First-principles data

r²SCAN+U predicts that Sr₂HfVO₆ in C2/m, No. 12 has a separation of the two highest valence bands in the VBM spin channel of 1.20 eV.

r²SCAN+rVV10 predicts that Ca₃Ga₂Sb₄ in Pnnm, No. 58 has a N(EF) including spin-orbit coupling of 0.02 per eV per atom.

r²SCAN+rVV10 gives Sr₂Sn₂As₂P in C2/m, No. 12 an E_form of -0.80 eV/atom.

r2SCAN meta-GGA predicts that Cu₅Ag₂ in C2/m, No. 12 has an average net Bader charge per Cu atom of 0.03 e and an average net Bader charge per Ag atom of -0.08 e.

r2SCAN meta-GGA predicts that NbAl₁₂ in Im3̄, No. 204 has an imaginary part of the interband dielectric function at 3 eV of 20 and an imaginary part of the interband dielectric function at 5 eV of 5.8.

r²SCAN+U predicts that Sr₂VF₇ in P2₁/c, No. 14 has an elastic constant C46 of 1.9 GPa.

r2SCAN meta-GGA predicts that Bi₁₄O₂₀(SO₄) in Cm, No. 8 has a ρ of 8.47 g/cc.

r2SCAN meta-GGA predicts that LiSrMgSn₂ in I4̄m2, No. 119 has a plasma frequency ωp of 3.84 eV, a √⟨v_F²⟩ of 7.95 ×10⁵ m/s, a resistivity–mean free path product (ρλ) of 26.8 ×10⁻¹⁶ Ω m², a minimum plasma energy ħω_p of 3.21 eV, a highest plasma frequency ωp in any direction of 4.12 eV and a ρλ product along the best axis of 24.2 ×10⁻¹⁶ Ω m².

r2SCAN meta-GGA predicts that Sc3Pd2Ga4 in C2/m has a Sc 3d partial density of states at the Fermi level per eV per Sc atom of 0.52, a Pd 4d partial density of states at the Fermi level per eV per Pd atom of 0.12, a Ga 4s partial density of states at the Fermi level per eV per Ga atom of 0.023 and a Ga 4p partial density of states at the Fermi level per eV per Ga atom of 0.21.

r²SCAN+U+rVV10 predicts that népouite (Ni₃Si₂O₅(OH)₄) in P31m, No. 157 has a mh (∥ ab) of 1.9 mₑ.

r2SCAN meta-GGA predicts that NaScNp2O8 in Cmmm has an effective mass of holes in the a direction of 12 mₑ.

r2SCAN meta-GGA predicts that Ni₅Pt₄ in I4/mmm, No. 139 has an E_form of -0.10 eV/atom.